EV93 predicts that Au substituting for Ir (site 1 of 3) in La2Ir4NiGe3 [P-4m2] (1 in 12) has a N(E) within ~0.4 eV of EF of 0.700 states/eV per atom.

r2SCAN+SOC gives a neutral P interstitial in Ba2Pd6SiP [R-3m] (30-atom cell, from the pure elements) (remark: doubtful: it includes the strain energy of another functional's geometry) a defect formation enthalpy ΔHf of 0.42 eV.

PBEsol gives Pb at the Ga position (Pb(Ga)) in hexagonal VNiGa [P-6m2] (1 in 12) an a-axis lattice constant of 4.081 Å, a c-axis length of 2.647 Å, a mean dopant–neighbour distance over the 11 closest atoms of 2.698 Å and a per-atom volume change ΔV/V0 of 2.372 %.

PBEsol predicts that orthorhombic FrHO [Cmc2_1] has a bulk modulus K of 23 GPa.

r2SCAN+SOC gives a (10-11)-oriented surface of trigonal Mo2Al [P-3m1] (11.0 Å film) a N(E) within ~0.2 eV of EF of 0.534 states/eV per atom.

LDA predicts that rhombohedral Sc3CrS6 [R-3] (remark: doubtful: the run may have ended in a false, metastable or unconverged electronic or spin state) has a maximum local spin moment of 0.252 μB.

HISS gives tetragonal Cd3SnS4 [P4/mmm] a N(E) within ~0.4 eV of EF of 0.044 states/eV per atom.

PET-OMat-S (machine-learned potential) gives orthorhombic Ta2Ti3C5 [Immm] a Hill-averaged shear modulus GH of 181.6 GPa, a Young's modulus (Voigt–Reuss–Hill average) of 446.0 GPa, a Poisson's ratio from the Hill-averaged bulk and shear moduli of 0.228, an isotropic aggregate VP of 7.639 km/s, a transverse acoustic velocity vT in polycrystalline form of 4.535 km/s and a Debye temperature from elastic constants of 679.9 K.

r2SCAN predicts that monoclinic Au4AgGa [P2/m] has an a-axis lattice constant of 4.090 Å, a unit-cell parameter b of 4.248 Å, a c-axis length of 6.276 Å, a crystal density of 15.54 g/cm^3, a ⟨dNN⟩ of 2.804 Å and an avg. distance from Ga to its 12 NNs of 2.873 Å.

HSE06 predicts that N at the O position (NO) in a sheet of Pb2CdO2I2 (1 in 10) has a calculated widest band gap in the vicinity of the Fermi level of 1.963 eV, a calculated energy of the lowest unoccupied state relative to the highest occupied state of 1.342 eV, a total magnetization of the cell of 1 μB and a maximum local spin moment of 0.465 μB.

r2SCAN+rVV10 gives a neutral Fe-site vacancy (VFe) in cubic TiFe4Zn [F-43m] (24-atom cell) (remark: doubtful) a N(E) within ~0.4 eV of EF of 0.695 states/eV per atom, a near-EF spin polarization of -41.59 %, a total magnetization of the cell of 28.94 μB and a maximum local spin moment of 2.613 μB.

v2-sregTM predicts that a (110)-oriented surface of cubic Ba2AuCu [Fm-3m] (8.2 Å film) has a workfunction of 2.49 eV.